Computed values

- hydroxylated rutile SnO2(110), with 4.7 terminal OH and 4.7 bridging OH per nm², 1.29 nm² cell: HSE06-D3(BJ)//r²SCAN+rVV10 (remark: sensitive to the slab's thickness) highest occupied state of the slab referenced to the vacuum level -8.39 eV, lowest unoccupied eigenvalue of the slab, aligned to the vacuum level -5.00 eV
- amorphous SiO2 surface bearing 4.1 Si-CH3 groups per square nanometer, etch step (*O)2Si(CH3)2 + HF(g) + HF(g) → (*O)SiF(CH3)2 + *OH + HF(g) (HF breaking the Si-O back bond, with a second HF as the proton's relay), central Si with r(Si–O) = 1.64, 1.65 Å and r(Si–C) = 1.84, 1.85 Å before reaction, scissile bond 1.65 Å, A_cell = 1.45 nm²: r²SCAN+rVV10 (remark: one patch of a glass that a learned potential made; one site of one small amorphous model) HOMO level of the slab before the etch step (E_vac = 0) -7.25 eV, LUMO level of the slab before the etch step (E_vac = 0) -1.11 eV
- bare MgO(100), etch step CH2F2(g) → CH2F (on 1 Mg and 1 O) + F (on 1 Mg) (CH2F2 breaking its C-F bond), 1.41 nm² cell: r²SCAN+rVV10 HOMO level of the slab before the etch step (E_vac = 0) -5.46 eV, LUMO level of the slab before the etch step (E_vac = 0) -1.39 eV, change in outward dipole moment per cell from the initial surface to the transition state -0.03 e Å
- bare α-Al2O3(0001), etch step *Al + *OH + HBr(g) → *Al-Br + H2O(g) (HBr turning OH into H2O; once the site has reacted with 1 HBr), 1.37 nm² cell: r²SCAN+rVV10 highest occupied orbital energy ε_HOMO of the slab relative to E_vac (post-step, any volatile product removed) -6.89 eV, slab LUMO energy vs. vacuum after reaction, with any gas-phase product removed -2.69 eV, change in supercell dipole along the outward surface normal, from the pre-reaction surface to the post-reaction surface free of gaseous products -0.47 e Å
- H-terminated Si(111) (one H per top Si atom) with 10.4 H per nm² additionally adsorbed, simulation cell with a 1.15 nm² cross-section parallel to the surface: HSE06//r²SCAN+rVV10 (remark: a rebuilt layer, which a real surface needn't reach; r2SCAN+rVV10 missed its lab check on level shifts) E_VBM − E_vac of the slab -5.21 eV, slab EC relative to the vacuum level -3.31 eV
- NH2/NH-terminated β-Si3N4(0001) (6.0 and 6.0 nm⁻², respectively), reaction N-SiH2(NEt2)* + N → N-SiH2(NEtCHMe)* + NH (hydrogen abstraction by a radical; following N-H* + SiH2(NEt2)2 → N-SiH2(NEt2)* + HNEt2; the grafted Si is bonded to one NH of the surface), calculated in a cell of 1.50 square nanometers: r²SCAN+rVV10 highest occupied orbital energy E_HOMO of the reacted slab (vacuum level at zero, any gaseous product desorbed) -3.14 eV, energy of the slab's lowest unoccupied state relative to the vacuum level after reaction and removal of any gas-phase product -0.93 eV, Δμ⊥ per cell after the step vs. the surface before it (positive outward, any gas product removed) -0.15 e Å
- Si0.5Ge0.5(100)-(2×1), with one Cl on each dimer atom, 1.22 nm² cell: HSE06-D3(BJ)//r²SCAN+rVV10 (remark: one random arrangement of the alloy) highest occupied state of the slab referenced to the vacuum level -6.61 eV, lowest unoccupied eigenvalue of the slab, aligned to the vacuum level -4.71 eV
- hydroxylated anatase TiO2(001) with 4.7 terminal OH/nm² after adsorption of 4.7 HF/nm², simulation cell with a 1.28 nm² cross-section parallel to the surface: HSE06//r²SCAN+rVV10 (remark: a rebuilt layer, which a real surface needn't reach) E_VBM − E_vac of the slab -8.23 eV, slab EC relative to the vacuum level -4.40 eV
- clean (11-20)-oriented AlN surface, neutral Y atom on Al's site, calculated in a cell of 1.07 square nanometers: r²SCAN+rVV10 (remark: its k-points omit Γ, so the gap may be too wide) highest occupied level of the slab (with Y in the fifth atomic layer, relative to vacuum) -6.09 eV, lowest unoccupied level of the slab (with Y in the fifth atomic layer, relative to vacuum) -2.06 eV
- hydroxylated monoclinic ZrO2(-111), with 2.3 terminal OH, 2.3 bridging OH and 2.3 H2O per nm², reaction O-H* + SiMe3(NMe2) → O-SiMe3* + HNMe2 (first ligand exchange), calculated in a cell of 1.33 square nanometers: r²SCAN+rVV10 E_HOMO (slab, vs. vacuum, before reaction) -6.65 eV, vacuum-aligned lowest empty level of the slab before the surface reaction -2.17 eV, highest occupied orbital energy E_HOMO of the reacted slab (vacuum level at zero, any gaseous product desorbed) -6.38 eV, energy of the slab's lowest unoccupied state relative to the vacuum level after reaction and removal of any gas-phase product -1.91 eV
- initially unpassivated, dimerized germanium (100) in the buckled p(2×2) structure, after adsorbing 15.6 fluorine atoms per nm², simulation cell with a 1.28 nm² cross-section parallel to the surface: r²SCAN+rVV10 (remark: a rebuilt layer, which a real surface needn't reach; this method missed its lab check on level shifts) E_VBM − E_vac of the slab -7.71 eV, slab EC relative to the vacuum level -6.24 eV
- hydroxylated monoclinic HfO2(-111) at 2.3 terminal and 2.3 bridging OH per 100 Å², after adsorbing 1.5 HCl per 100 Å², simulation cell with a 1.31 nm² cross-section parallel to the surface: r²SCAN+rVV10 E_VBM − E_vac of the slab -7.17 eV, slab EC relative to the vacuum level -2.47 eV
- 4H-SiC(11-20):H surface, neutral Sn atom on Si's site, calculated in a cell of 1.07 square nanometers: r²SCAN+rVV10 (remark: its k-points omit Γ, so the gap may be too wide) highest occupied level of the slab (with Sn in the top atomic layer, relative to vacuum) -5.37 eV, lowest unoccupied level of the slab (with Sn in the top atomic layer, relative to vacuum) -1.84 eV, highest occupied level of the slab (with Sn in the second atomic layer, relative to vacuum) -5.40 eV, lowest unoccupied level of the slab (with Sn in the second atomic layer, relative to vacuum) -1.87 eV
- amorphous Si2N2O with 1.7 NH2, 3.4 OH and 3.4 NH per nm², etch step (*NH)2(*O)Si(OH) + HCl(g) → (*NH)2(*O)SiCl + H2O(g) (HCl replacing OH), at the Si that starts bonded to O at 1.62, O at 1.66, N at 1.70 and N at 1.73 Å, whose 1.62 Å bond breaks, 1.18 nm² cell: r²SCAN+rVV10 (remark: one patch of a glass that a learned potential made; one site of one small amorphous model; the surface is metastable, as it has a lower form) HOMO level of the slab before the etch step (E_vac = 0) -5.58 eV, LUMO level of the slab before the etch step (E_vac = 0) -1.14 eV, change in outward dipole moment per cell from the initial surface to the transition state 0.04 e Å, Hirshfeld partial charge on the reacting silicon in the transition state 0.52 e
- initially bare wurtzite ZnO (10-10) (3.0 nm⁻² O → S), simulation cell with a 1.34 nm² cross-section parallel to the surface: HSE06//r²SCAN+rVV10 E_VBM − E_vac of the slab -6.63 eV, slab EC relative to the vacuum level -4.55 eV
- 4H-SiC(0001) with 1 ML of H (one atop each surface Si), cell footprint 0.98 nm²: HSE06-D3(BJ)//r²SCAN+rVV10 (remark: on the hexagonally stacked one of this polytype's two terraces) highest occupied state of the slab referenced to the vacuum level -6.51 eV, lowest unoccupied eigenvalue of the slab, aligned to the vacuum level -3.08 eV
- hydroxylated bixbyite In2O3(111) [3.4 bridging OH nm⁻², 3.4 OH nm⁻² → Cl], simulation cell with a 1.78 nm² cross-section parallel to the surface: r²SCAN+rVV10 E_VBM − E_vac of the slab -7.49 eV, slab EC relative to the vacuum level -5.59 eV
- amorphous MoO3 with 4.1 OH/nm² (model of the native oxide on Mo), full inhibitor layer of pyridine (bound by pyridine → C5H4N* + H*), in-plane cell area 1.46 nm², areal density of 2.0 molecules/nm²: r²SCAN+rVV10 (remark: its electronic state is in doubt; not fully relaxed; one more molecule would fit; one patch of a glass that a learned potential made; sensitive to the site; some protons have moved; this layer may not form) highest occupied state of the slab referenced to the vacuum level -3.63 eV, lowest unoccupied eigenvalue of the slab, aligned to the vacuum level -3.21 eV